DFT results

Calculations on IrSi2 [Fm-3m, #225] with r2SCAN+rVV10 yield a spin polarisation of the current, negative for the minority spin of 0.00 %, a root-mean-square Fermi velocity of 8.97 10⁵ m/s, a lowest plasma frequency of any direction of 6.57 eV, a resistivity times mean free path of 10.6 10⁻¹⁶ Ω m², a resistivity times mean free path, along the best axis of 10.6 10⁻¹⁶ Ω m² and a resistivity times mean free path, along the worst axis of 10.6 10⁻¹⁶ Ω m².
With r2SCAN, we obtain for Cu5Te4 [Amm2, #38] a spin polarisation of the current, negative for the minority spin of 0.00 %, a lowest plasma frequency of any direction of 2.77 eV, a highest plasma frequency of any direction of 4.61 eV, a resistivity times mean free path of 18.0 10⁻¹⁶ Ω m², a resistivity times mean free path, along the best axis of 13.3 10⁻¹⁶ Ω m² and a resistivity times mean free path, along the worst axis of 34.1 10⁻¹⁶ Ω m².
With r2SCAN, we obtain for Al4Si [R-3m, #166] a spin polarisation of the current, negative for the minority spin of 0.00 %, a lowest plasma frequency of any direction of 11.00 eV, a highest plasma frequency of any direction of 11.17 eV, a resistivity times mean free path of 6.0 10⁻¹⁶ Ω m², a resistivity times mean free path, along the best axis of 5.9 10⁻¹⁶ Ω m² and a resistivity times mean free path, along the worst axis of 6.3 10⁻¹⁶ Ω m².
With r2SCAN, we obtain for Cu2ZnGe [Fm-3m, #225] a spin polarisation of the current, negative for the minority spin of 0.00 %, a lowest plasma frequency of any direction of 7.12 eV, a highest plasma frequency of any direction of 7.12 eV, a resistivity times mean free path of 9.7 10⁻¹⁶ Ω m², a resistivity times mean free path, along the best axis of 9.7 10⁻¹⁶ Ω m² and a resistivity times mean free path, along the worst axis of 9.7 10⁻¹⁶ Ω m².
Calculations on TiWO4 [Cmcm, #63] with r2SCAN+rVV10 yield a spin polarisation of the current, negative for the minority spin of 0.00 %, a root-mean-square Fermi velocity of 2.29 10⁵ m/s, a lowest plasma frequency of any direction of 1.47 eV, a resistivity times mean free path of 27.6 10⁻¹⁶ Ω m², a resistivity times mean free path, along the best axis of 19.2 10⁻¹⁶ Ω m² and a resistivity times mean free path, along the worst axis of 49.3 10⁻¹⁶ Ω m².
With r2SCAN+rVV10, we obtain for Cs2HgSbCl6 [Fm-3m, #225] a spin polarisation of the current, negative for the minority spin of 0.00 %, a root-mean-square Fermi velocity of 6.24 10⁵ m/s, a lowest plasma frequency of any direction of 2.54 eV, a resistivity times mean free path of 49.2 10⁻¹⁶ Ω m², a resistivity times mean free path, along the best axis of 49.2 10⁻¹⁶ Ω m² and a resistivity times mean free path, along the worst axis of 49.2 10⁻¹⁶ Ω m².
Calculations on CuAuTe [Pnma, #62] with r2SCAN yield a spin polarisation of the current, negative for the minority spin of 0.00 %, a lowest plasma frequency of any direction of 1.62 eV, a highest plasma frequency of any direction of 2.38 eV, a resistivity times mean free path of 63.5 10⁻¹⁶ Ω m², a resistivity times mean free path, along the best axis of 46.9 10⁻¹⁶ Ω m² and a resistivity times mean free path, along the worst axis of 96.7 10⁻¹⁶ Ω m².
Calculations on NaBiInF6 [F-43m, #216] with r2SCAN yield a spin polarisation of the current, negative for the minority spin of 0.00 %, a lowest plasma frequency of any direction of 2.49 eV, a highest plasma frequency of any direction of 2.49 eV, a resistivity times mean free path of 33.1 10⁻¹⁶ Ω m², a resistivity times mean free path, along the best axis of 33.1 10⁻¹⁶ Ω m² and a resistivity times mean free path, along the worst axis of 33.1 10⁻¹⁶ Ω m².